First-principles data

formula	symmetry	case	theory	remark	result
amorphous-phase GeSe	-	one He atom	transition-state theory on PBE0-D3(BJ) on r2SCAN+rVV10 geometries	not checked against measurements; a learned potential made the glass; uncertain by an order of magnitude or more; a real film may be far more permeable	log10 of the permeability in mol/(m s Pa) (dilute gas, 25 °C, median over 5 cells) -24.4; log10 of the permeability in mol/(m s Pa) (dilute gas, 200 °C, median over 5 cells) -20.3; log10 of the permeability in mol/(m s Pa) (dilute gas, 400 °C, median over 5 cells) -18.2
2H-AlN	-	(Sc_Al–S_N) defect complex, minimum-energy configuration at every charge state	HSE06 hybrid DFT	not checked against measurements	transition level above the valence band top at a hydrostatic volume change of -1.5% (+1/0) 4.891 eV; transition level above the valence band top at a hydrostatic volume change of +1.5% (+1/0) 4.843 eV; transition level above the valence band top at -2% biaxial strain in the (001) plane (+1/0) 4.981 eV; transition level above the valence band top at +2% biaxial strain in the (001) plane (+1/0) 4.714 eV; transition level above the valence band top at -1% strain under uniaxial stress along [100] in the most favourable orientation (+1/0) 4.883 eV; transition level above the valence band top at +1% strain under uniaxial stress along [100] in the most favourable orientation (+1/0) 4.821 eV
α-cristobalite SiO2(101) surface with a single-silanol density of 4.9 nm⁻²	-	reaction O-Hf(C5H5)(NMe2)2* + MeOH → O-Hf(C5H5)(NMe2)(OMe)* + HNMe2 (co-reactant's ligand exchange; following O-H* + HfCp(NMe2)3 → O-Hf(C5H5)(NMe2)2* + HNMe2; the grafted Hf is bonded to one O of the surface), slab model with a 1.63 nm² lateral cell	transition-state theory on HSE06-D3(BJ)//r2SCAN+rVV10	r2SCAN+rVV10 missed its lab check on barriers; a higher saddle may lie on the way; a lower path may exist	log10 of the rate constant of crossing the barrier in s⁻¹ (from the adsorbed state, 300 °C) 8.4; log10 of the rate constant of crossing the barrier in s⁻¹ (from the adsorbed state, 400 °C) 9.1
Me3SiH/bare Ta(110)	-	coverage 0.81 per nm², reacted: split into SiC3H9 (on Ta) and H (on Ta), 1 Si-H bond opened	rev-vdW-DF2	the same calculation in r2SCAN+rVV10 missed its lab check; other products may be lower	reactive adsorption energy from the gas (negative if exothermic) -2.04 eV
gaseous Ru(OAc)2	-	name: bis(acetato)ruthenium	G0W0@ωB97X-D3(BJ)//ωB97X-D3(BJ)	not checked against measurements	binding energy of occupied level 13 (counted from the highest, with levels of like energy grouped) 14.6 eV; binding energy of occupied level 14 (counted from the highest, with levels of like energy grouped) 16.2 eV; binding energy of occupied level 15 (counted from the highest, with levels of like energy grouped) 16.4 eV; binding energy of occupied level 16 (counted from the highest, with levels of like energy grouped) 16.8 eV; binding energy of occupied level 17 (counted from the highest, with levels of like energy grouped) 18.5 eV; binding energy of occupied level 18 (counted from the highest, with levels of like energy grouped) 24.4 eV
O vacancy near the interface of SiO2 on Si-strained Si0.75Ge0.25(110)	-	d = 5.1 Å from interface 1 into a-SiO2, local coordination 2 × Si	HSE06 hybrid DFT	one site in one model; a metastable level; the carrier is trapped on other atoms nearby; its rebonding leaves an atom further out short of a bond; the defect moves or rebonds away from this site; not converged with the cell's size; this method missed its lab check	transition level above valence band of Si0.75Ge0.25 (+2/+1) 0.06 eV; transition level below conduction band of Si0.75Ge0.25 (+2/+1) 0.83 eV; transition level above valence band of amorphous SiO2 (+2/+1) 3.88 eV; transition level below conduction band of amorphous SiO2 (+2/+1) 3.59 eV
gaseous SiH2(OSiH3)	-	name: dihydrido(siloxo)silicon	binary-encounter-Bethe (BEB) theory on G0W0 levels//ωB97X-D3(BJ)	this method missed its lab check	peak total electron-impact ionization cross section 9.84 Å²
amorphous In-Zn oxide (In:Zn = 1:5)	-	Zn atom (bonded to 4 O at 1.98 to 2.04 Å), defect-free, quenched sample 6	r2SCAN meta-GGA	such values missed their lab check; a learned potential made the glass	quadrupole coupling C_Q of ⁶⁷Zn 15.2 MHz; field-gradient asymmetry η 0.82
the aqueous cleavage of the Si-O bond of Si(OSiH3)F2-OSiH3 (a cluster model of SiO2) by F⁻	-	4 further explicit waters, etchant at 1 mol/L, an alternative to the lowest path found, associative path	ωB97M-V/SMD//B3LYP-D4	this method missed its lab check	Gibbs energy barrier at 25 °C (largest rise from the reactants or any minimum reached first) 50.2 kJ/mol
gaseous HfH(CH3O)(MeCp)(CH3)	-	-	ωB97X-D3(BJ)	-	dipole moment 2.32 D
p(2×2) asymmetric-dimer phase of bare Si(100)	-	band of the antisymmetric N-C stretch of CH3 bonded to N (the highest in wavenumber of 3 such; one mode per cell) at the reacting site after the step HfCp(NMe2)3 → Hf(C5H5)(NMe2)2* + NMe2*, computational cell 1.2 nm² in area	GGA-PBEsol	not checked against measurements; the product may have lower forms	infrared intensity (per cell, field normal to the surface) 2.1 km/mol
decomposition of CH4* to CH3* + H* on Co/Si-terminated CoSi(100) preloaded with 6.8 CH3/nm²	-	slab area 1.17 × 10⁻¹⁴ cm² per cell	rev-vdW-DF2	-	C-H distance in the transition state (breaking bond) 1.66 Å; magnitude of the transition state's imaginary frequency (rigid slab) 892 cm-1; net Bader charge on the adsorbate in the transition state -0.24 e; zero-point correction to the forward barrier -0.09 eV
zinc-blende ZnS(110) at 1 ML H2S (one per top Zn), a third of it split into SH and H	-	surface S atom (bonded to Zn, and to Si of the adsorbate; accepting 2 H bonds from S; 0.2 Å below the adsorbate-free surface's top heavy atom) beside the adsorbed product of the step S-H* + Si2Cl6 → S-Si(SiCl3)Cl2* + HCl (SiCl3 = trichlorosilyl), 0.82 nm⁻² coverage	r2SCAN+rVV10	the surface is metastable, as it has a lower form; the product may have lower forms	bond length S-Zn 2.32 Å; bond length S-Si (to the adsorbate) 2.06 Å; shortest hydrogen-bond length from H to its acceptor (accepted from S) 2.50 Å
amorphous In-Ga oxide (In:Ga = 1:5)	-	O atom (neighbours Ga at 1.81 Å (which has 4 O), Ga at 1.85 Å (4 O), Ga at 1.97 Å (5 O)), defect-free, quenched sample 1, 1 eV broadening, energy scale calibrated to ZnO's measured peak	r2SCAN with half a core hole	such values missed their lab check; a learned potential made the glass	onset of the O K-edge absorption (where the cross-section reaches 0.25 Mb) 533.41 eV; centroid of the O K-edge absorption (over 528 to 548 eV) 539.30 eV; peak energy of the O K-edge absorption (1st of 2 peaks) 537.0 eV; peak energy of the O K-edge absorption (2nd of 2 peaks) 544.8 eV
amorphous oxide with a metal composition of In:Ga:Zn = 1:4:1	-	In atom (bonded to 5 O; to 4 O without the defect; 2.67 Å from the defect) at interstitial H (charge -1; as a hydroxyl; nearest metals Ga at 2.5 Å, In at 2.7 Å, In at 2.8 Å, In at 3.2 Å and Ga at 3.2 Å)	r2SCAN meta-GGA	such values missed their lab check, which had only other elements; a learned potential made the glass; metals trap two of the electrons, and in HSE06 such forms are almost never as stable as charge +1; the sign means little, as η is near 1	quadrupole coupling C_Q of ¹¹⁵In -147 MHz; field-gradient asymmetry η 0.96
baddeleyite (ZrO2)	-	(Ti_Zr–N_O) defect complex, charge +2, spin 1/2, on the O site with 3 Zr at a mean 2.09 Å, about C1 symmetry, nucleus: Zr with 6 O at 2.05 to 2.27 Å and 1 N at 2.37 Å, 2.37 Å from the atom with the most spin	r2SCAN on HSE06 geometries	-	net spin on the atom (in its Voronoi cell) -0.005 electrons
bare (0001) face of Ru	-	one impact of a neutral 75 eV Ar atom, normal incidence, aimed at a point 0.1 Å from the middle of the widest gap between the top atoms, trajectory passing 1.46 Å and 1.58 Å from two topmost Ru atoms, slab at 0 K, at peak force on the projectile	r2SCAN meta-GGA	not checked against measurements; one trajectory, not a mean	potential energy (relative to the slab at rest and the projectile far away) 44.99 eV
gaseous Ru(C2H4)(CO)2	-	name: dicarbonyl(ethylene)ruthenium	binary-encounter-Bethe (BEB) theory on G0W0 levels//ωB97X-D3(BJ)	not checked against measurements	total electron-impact ionization cross section at 70 eV 18.6 Å²; total electron-impact ionization cross section at 100 eV 18.3 Å²; total electron-impact ionization cross section at 200 eV 15.0 Å²; total electron-impact ionization cross section at 500 eV 9.01 Å²; total electron-impact ionization cross section at 1000 eV 5.52 Å²
Al3Sc	Pm-3m	L1₂ structure, uniaxial-stress compression along [100]	r2SCAN meta-GGA	-	transverse strain (perpendicular to the load and to [010], at 11% compressive strain) 3.4 %; transverse strain (perpendicular to the load and to [010], at 11.4% compressive strain) 3.6 %; transverse strain (perpendicular to the load and to [010], at 12% compressive strain) 4.1 %; transverse strain (perpendicular to the load and to [010], at 14% compressive strain) 6.6 %
B1 MgO in which 2 Mg atoms are replaced by Ti and 4 more by Li, in 16 formula units	-	lowest in energy of the arrangements tried, relaxed to σ_ij = 0, C2/m space group	HSE06 on r2SCAN+rVV10 geometries	not checked against measurements	calculated band gap 4.94 eV
aqueous [V(SO4)(H2O)5]⁺	-	octahedral, triplet, ligand bound by 1 sulfuryl O; ligand, in any protonation state: sulfate	ωB97M-V/SMD//B3LYP-D4 with 12 explicit outer waters	-	total intrinsic atomic orbital charge on the outer waters 0.48 e
hydroxylated α-Al2O3(0001), with 15.3 bridging OH per nm²	-	band of the scissor of CH2 bonded to C and Zn (one mode per cell) at the reacting site after the step O-SiMe3* + ZnEt2 → O-ZnEt* + SiMe3Et (earlier: SiMe3(NMe2) binds at O-H and loses NMe2 as HNMe2), 1.4 nm² cell	GGA-PBEsol	not checked against measurements; another conformer than in r2SCAN+rVV10; the product may have lower forms; rough, from few k-points	infrared intensity (per cell, summed over both in-plane directions) 0.0 km/mol
wurtzite GaN	P63mc	(S_N–Li_Ga) defect complex, minimum-energy configuration at every charge state	DD-r2SCAN	not checked against measurements	relaxation volume (charge -1, Fermi level at the valence band top) 10.8 Å³; relaxation volume (charge -1, Fermi level at the conduction band bottom) 4.7 Å³; slope of the formation energy with tensile biaxial strain in the (001) plane (charge -1, Fermi level at the valence band top) -180 meV/%; slope of the formation energy with tensile strain under uniaxial stress along [100] (charge -1, Fermi level at the valence band top, minimum over orientations) -67 meV/%; slope of the formation energy with tensile strain under uniaxial stress along [100] (charge -1, Fermi level at the valence band top, maximum over orientations) -57 meV/%
gas-phase reaction of MoCl4 with Cl2 giving the oxidative-addition product MoCl6	-	-	CCSD(T)//ωB97X-D3(BJ)	the same calculation in ωB97M-V missed its lab check on activation energies; its basis overbinds saddles with such heavy atoms, so the barrier is probably too low	activation enthalpy at 298 K (from separated reactants, triplet path) 87.7 kJ/mol